Q: What does PBE+D3(BJ) give for TlGaSeTe in P$\bar{6}$m2 (ε$_{biax}$ = -1.5% in the (0001) plane)?
A: The energy difference ΔE with respect to the unstrained lattice is 3.229 meV per atom and the average in-plane stress (σ$_{xx}$ + σ$_{yy}$)/2 (tensile > 0) is -1.128 GPa.

Q: What does DFT-PBEsol give for ordered Hf$_{0.75}$Zr$_{0.25}$O$_{2}$ in Amm2 (-2.4% uniaxial deformation along [010], cell otherwise fixed)?
A: The energy difference ΔE with respect to the unstrained lattice is 8.509 meV per atom and the applied uniaxial stress (σ > 0 for tension) is -10.15 GPa.

Q: What does DFT-PBEsol give for 21R-SiC in R3m (-2% uniaxial deformation along [1$\bar{1}$00])?
A: The energy difference ΔE with respect to the unstrained lattice is 6.121 meV per atom and the applied uniaxial stress (σ > 0 for tension) is -9.429 GPa.

Q: What does DFT-r2SCAN give for Ba2SrTi3O9 in Cmmm (-1% biaxial strain in the (001) plane)?
A: The energy difference ΔE with respect to the unstrained lattice is 3.140 meV per atom and the average in-plane stress (σ$_{xx}$ + σ$_{yy}$)/2 (tensile > 0) is -3.783 GPa.

Q: What does MACE-MPA-0 (machine-learned potential) give for BaSrRu$_{2}$O$_{6}$ in Amm2 (ε$_{biax}$ = -2.4% in the (001) plane)?
A: The energy difference ΔE with respect to the unstrained lattice is 12.35 meV per atom and the average in-plane stress (σ$_{xx}$ + σ$_{yy}$)/2 (tensile > 0) is -6.323 GPa.

Q: What does Stillinger-Weber (force field) give for CdZnSSe in P3m1 (+2.4% uniaxial deformation along [0001])?
A: The energy difference ΔE with respect to the unstrained lattice is 4.350 meV per atom and the applied uniaxial stress (σ > 0 for tension) is 2.485 GPa.

Q: What does PET-OMAD-S (machine-learned potential) give for ordered Ge$_{0.625}$Si$_{0.375}$ in P3m1 (+1% uniaxial deformation along [11$\bar{2}$0], cell otherwise fixed)?
A: The energy difference ΔE with respect to the unstrained lattice is 0.872 meV per atom and the applied uniaxial stress (σ > 0 for tension) is 1.309 GPa.

Task: estimate the SevenNet-0+D3(BJ) (machine-learned potential) result for Ga$_{5}$Al$_{3}$Se$_{6}$S$_{2}$ in P3m1 (ε$_{biax}$ = -1% in the (0001) plane).
Answer: energy difference ΔE with respect to the unstrained lattice 1.469 meV per atom and average in-plane stress (σ$_{xx}$ + σ$_{yy}$)/2 (tensile > 0) -1.001 GPa

Task: estimate the SevenNet-l3i5+D3(BJ) (machine-learned potential) result for CdZn$_{4}$SSe$_{4}$ in Imm2 ([001], [100] shear strain component = +1.2%).
Answer: energy difference ΔE with respect to the unstrained lattice 0.274 meV per atom and shear stress component 0.316 GPa

Task: estimate the DFT-PBE result for GeSi5N8 in Pm (+3% uniaxial strain along [010], other dimensions held).
Answer: energy difference ΔE with respect to the unstrained lattice 14.20 meV per atom and applied uniaxial stress (σ > 0 for tension) 13.53 GPa

Task: estimate the PET-OMat-S+D3(BJ) (machine-learned potential) result for CsK$_{2}$ScV$_{2}$O$_{8}$ in P$\bar{3}$m1 (-3% uniaxial deformation along [11$\bar{2}$0], cell otherwise fixed).
Answer: energy difference ΔE with respect to the unstrained lattice 6.041 meV per atom and applied uniaxial stress (σ > 0 for tension) -4.103 GPa

Q: What does PET-OMAD-S (machine-learned potential) give for Ga$_{5}$AlP$_{6}$ in C222 (ε$_{biax}$ = -1.2% in the (001) plane)?
A: The energy difference ΔE with respect to the unstrained lattice is 2.286 meV per atom and the average in-plane stress (σ$_{xx}$ + σ$_{yy}$)/2 (tensile > 0) is -1.509 GPa.